Simulation summary

Calculations on zinc silicon nitride (R3m) with HSE06 hybrid DFT yield a calculated E_gap of 2.0 eV.
With SevenNet-0+D3(BJ) (machine-learned potential), we obtain for InGaSSe2 (Cc) a GH of 14.54 GPa, a VRH Young's modulus of 38.04 GPa, a highest phonon frequency at q = 0 for the cell used in the calculation of 357.5 cm^-1, an enthalpy of mixing ΔH_mix from the Imm2 end members Ga2SSe2 and In2SSe2 of 0.234 meV atom⁻¹, a Hill-averaged Poisson ratio of 0.308 and a vL (polycrystal) of 3.261 km s⁻¹.